PBEsol+SOC gives Fe7Co2 in P-3m1 an electronic density of states near the Fermi level (within about 0.2 eV) of 0.663 states/eV per atom, a largest atomic spin magnetic moment of 2.545 μ_B and a maximum absolute site-resolved orbital moment m_orb of 0.075 μ_B.
DFT-r2SCAN predicts that the (11-20) surface plane of RuCo2PtAl4 in R-3m, #166 (6.2 Å film) has an electronic density of states near the Fermi level (within about 0.2 eV) of 0.597 states/eV per atom.
DFT-r2SCAN gives the (010) surface of HfNbCoSi2 in C2/m (7.6 Å film) an electronic density of states near the Fermi level (within about 0.2 eV) of 0.711 states/eV per atom.
r²SCAN+SOC gives the (110) surface plane of BaLa2Zn3 in P4/mmm, #123 (8.0 Å film) an electronic density of states near the Fermi level (within about 0.2 eV) of 0.928 states/eV per atom.
DFT-PBEsol predicts that the (100) surface plane of YbNi2P2 in I4/mmm, #139 (11.5 Å film) (remark: doubtful) has an electronic density of states near the Fermi level (within about 0.2 eV) of 1.123 states/eV per atom.
WC predicts that the (100) surface plane of CoNiInSb in P2_1, #4 (9.7 Å film) has an electronic density of states near the Fermi level (within about 0.2 eV) of 0.934 states/eV per atom.
r²SCAN+rVV10 gives the (11-20) surface plane of VFeSb in P6_3/mmc, #194 (8.7 Å film) an electronic density of states near the Fermi level (within about 0.2 eV) of 0.851 states/eV per atom and a largest atomic spin magnetic moment of 2.898 μ_B.
r²SCAN+SOC predicts that the (10-10) surface of Ta2W in P-3m1 (7.9 Å film) has an electronic density of states near the Fermi level (within about 0.2 eV) of 1.189 states/eV per atom.
r²SCAN-L gives Pt5Cu4 in I4/mmm, #139 an electronic density of states near the Fermi level (within about 0.2 eV) of 0.882 states/eV per atom.
DFT-PBEsol predicts that the (0001) surface plane of tricopper silicide in P6_3/mmc, #194 (6.1 Å film) (remark: doubtful) has an electronic density of states near the Fermi level (within about 0.2 eV) of 0.346 states/eV per atom.
DFT-PBEsol predicts that the (100) surface plane of HfNi2Cu in I4/mmm, #139 (5.6 Å film) has an electronic density of states near the Fermi level (within about 0.2 eV) of 0.915 states/eV per atom.
DFT-r2SCAN gives the (100) surface of SrAg2Zn2 in P4/nmm (6.7 Å film) an electronic density of states near the Fermi level (within about 0.2 eV) of 0.395 states/eV per atom.